Computed values

Task: estimate the GGA-PBE result for monoclinic MgZnO$_2$ (100) (C2/m) (film thickness 12.9 Å).
Answer: electron affinity 3.04 eV

Q: What does optB88-vdW give for a neutral Mo antisite on the Re site in trigonal MoReS$_3$Se (P3m1) (24-atom supercell, referenced to the pure elements) (remark: doubtful: it includes the strain energy of another functional's geometry)?
A: The formation energy is -2.13 eV.

Task: estimate the PET-OMAD-S (machine-learned potential) result for monoclinic BeCd$_4$Se$_2$Te$_3$ (Cm).
Answer: volume 29.0 Å³ per atom

Q: What does GGA-PBE give for rhombohedral In$_2$PSb (R-3m)?
A: The lattice constant a is 4.001 Å, the lattice constant c is 21.68 Å, the density is 6.338 g/cm³, the mean distance to the nearest neighbour is 2.856 Å and the shortest distance between two atoms is 2.770 Å.

Task: estimate the r2SCAN+rVV10 result for a neutral Se vacancy (site 1 of 4) in orthorhombic NbW$_3$Se$_8$ (Pmm2) (24-site supercell).
Answer: density of states within about 0.4 eV of the Fermi level 0.173 states/eV per atom

Task: estimate the SevenNet-0+D3(BJ) (machine-learned potential) result for Fe on the Mo site (site 1 of 2) in orthorhombic WMo$_3$S$_8$ (Imm2) (1-in-6 replacement).
Answer: substitution energy 2.32 eV

When Fe2MnO4 (Fd-3m) is measured, the ordered moment is 4.6 μB (spinel, for Mn, 4.2 K, tetrahedral A site, neutron diffraction).
Task: estimate the r²SCAN result for jacobsite (Fe$_2$MnO$_4$) (remark: not the ground state).
Answer: density of states within about 0.4 eV of the Fermi level 0.675 states/eV per atom, spin polarisation near the Fermi level -3.15 % and largest spin moment on one atom 4.240 μB

Task: estimate the PBE0@PBE result for w-boron nitride (11-20) (P6$_3$mc) (film thickness 12.8 Å).
Answer: ionization potential 7.92 eV

Q: What does GGA-PBEsol give for trigonal HgZnSSe (P3m1)?
A: The lattice constant a is 4.023 Å and the lattice constant c is 6.786 Å.

Q: What does GGA-PBEsol give for a neutral P-on-As antisite in In3P2As (I-4m2) (30-atom cell)?
A: The mean outward shift of the defect site's first shell of neighbours is -0.063 Å and the largest shift of a host atom is 0.064 Å.

Task: estimate the B3LYP result for Al7InP6As2 (C2).
Answer: theoretical widest gap near the Fermi level 2.936 eV and theoretical gap between filled and empty levels 2.936 eV

Q: What does RPBE give for Li on the Au site in tetragonal W$_2$AuAl$_5$ (P4/mmm) (1-in-4 replacement)?
A: The density of states within about 0.4 eV of the Fermi level is 0.243 states/eV per atom.